With DFT-PBEsol, we obtain for orthorhombic Cs₂PdF₃Br in Amm2 an atomic volume of 25.7 Å³/atom.

With BEEF-vdW, we obtain for tetragonal Tl₃NbO₄ in I4̄2m an atomic volume of 24.4 Å³/atom.

With DFT-PBEsol, we obtain for orthorhombic Ca₃YTe₄ in Cmmm an atomic volume of 30.1 Å³/atom.

With r²SCAN-L, we obtain for hexagonal Cd₄Pd₂GaAl in P6̄m2 (under biaxial strain of +1.2% in the (0001) plane) an atomic volume of 19.1 Å³/atom.